DFT results

[DFT-PBEsol] Sc3AlSi2 (Immm), +3.38% shear strain between [100] and [010]: lowest optical phonon at the zone centre (negative if imaginary) = 147.8 cm⁻¹
[SevenNet-0 (machine-learned potential)] Mg6TiO8 (Fm-3m, No. 225), uniaxial strain ∥ [001]: -0.75%: lowest optical phonon at the zone centre (negative if imaginary) = 157.7 cm⁻¹
[r²SCAN+D3(BJ)] RbBa2TaO5 (Immm, No. 71), +1.6% equibiaxial strain in (010): lowest optical phonon at the zone centre (negative if imaginary) = -45.89 cm⁻¹, mean electronic relative permittivity = 3.854, long-wavelength refractive index (mean over directions) = 1.963
[rVV10] SrCdAsI (R-3m, No. 166), -2% equibiaxial strain in (0001): lowest optical phonon at the zone centre (negative if imaginary) = 27.29 cm⁻¹
[DFT-r2SCAN] MnNi3Ga2 (P-3m1, No. 164), +0.75% equibiaxial strain in (0001): lowest optical phonon at the zone centre (negative if imaginary) = 85.31 cm⁻¹
[r²SCAN+D3(BJ)-ATM] LuAsO4 (I41/a): lowest optical phonon at the zone centre (negative if imaginary) = 121.7 cm⁻¹, mean electronic relative permittivity = 3.789, long-wavelength refractive index (mean over directions) = 1.947, birefringence (extraordinary less ordinary index) = -0.045
[DFT-HSE06] α-TiAu, +1.12% shear, axes [110] and [001]: lowest optical phonon at the zone centre (negative if imaginary) = 105.8 cm⁻¹
[DFT-r2SCAN] Ga4In2As5Sb (P3m1, No. 156): lowest optical phonon at the zone centre (negative if imaginary) = 26.55 cm⁻¹
[DFT-HSE06] A15 V3Au, +1.6% biaxial strain in (110), no Poisson relaxation: lowest optical phonon at the zone centre (negative if imaginary) = 101.6 cm⁻¹
[DFT-r2SCAN] K2Ba2BiSb (P-4m2, No. 115): lowest optical phonon at the zone centre (negative if imaginary) = 29.41 cm⁻¹
[DFT-r2SCAN] aluminum selenide (Cc, No. 9), -1% equibiaxial strain in (001): lowest optical phonon at the zone centre (negative if imaginary) = 56.83 cm⁻¹, mean electronic relative permittivity = 5.422, long-wavelength refractive index (mean over directions) = 2.328
[DFT-r2SCAN] GeSi5C5Sn (P3m1, No. 156): lowest optical phonon at the zone centre (negative if imaginary) = 77.55 cm⁻¹
[DFT-PBEsol] Ti3Co2Ni3 (P-62m, No. 189): lowest optical phonon at the zone centre (negative if imaginary) = 125.7 cm⁻¹
[DFT-PBEsol] KInCl4 (I-4, No. 82): lowest optical phonon at the zone centre (negative if imaginary) = -43.54 cm⁻¹, mean electronic relative permittivity = 2.622, long-wavelength refractive index (mean over directions) = 1.619, birefringence (extraordinary less ordinary index) = -0.014
[DFT-r2SCAN] Fr5CuO2Se (P4/mmm), on the lattice of Fr5CuO2Po: lowest optical phonon at the zone centre (negative if imaginary) = 20.10 cm⁻¹
[MACE-MPA-0 (machine-learned potential)] C40 vanadium disilicide: lowest optical phonon at the zone centre (negative if imaginary) = 183.8 cm⁻¹
[DFT-r2SCAN] Ti6Al3C2N (Cm), +2.4% biaxial strain in the (010) plane, other dimensions held: lowest optical phonon at the zone centre (negative if imaginary) = 154.5 cm⁻¹
[SevenNet-l3i5 (machine-learned potential)] SrMg2Pt (R3m, No. 160): lowest optical phonon at the zone centre (negative if imaginary) = 70.64 cm⁻¹
[DFT-r2SCAN] Ca3GaO (Pm-3m, No. 221), -0.8% equibiaxial strain in (001) (remark: doubtful): lowest optical phonon at the zone centre (negative if imaginary) = 109.2 cm⁻¹
[DFT-r2SCAN] CuIn3P2S2 (P-4m2, No. 115): lowest optical phonon at the zone centre (negative if imaginary) = 54.47 cm⁻¹, mean lattice thermal conductivity at 300 K = 8.290 W/(m K), lattice thermal conductivity across the c axis at 300 K = 8.974 W/(m K), lattice thermal conductivity along the c axis at 300 K = 6.923 W/(m K), mean lattice thermal conductivity at 300 K with a single isotope of each element = 8.320 W/(m K)
[DFT-HSE06] K2Na2SiO4 (C2/m): lowest optical phonon at the zone centre (negative if imaginary) = -334.8 cm⁻¹
[DFT-HSE06] Ca2Nb2O7 (Cmc21), on the lattice of Sr2Nb2O7: lowest optical phonon at the zone centre (negative if imaginary) = -39.45 cm⁻¹
[rVV10] In2Ga2S3Se (R3m, No. 160), -1% equibiaxial strain in (0001): lowest optical phonon at the zone centre (negative if imaginary) = 20.13 cm⁻¹
[PET-OMat-S (machine-learned potential)] Hg2GeSiAs4 (I-4), +2% uniaxial strain along [001]: lowest optical phonon at the zone centre (negative if imaginary) = 22.75 cm⁻¹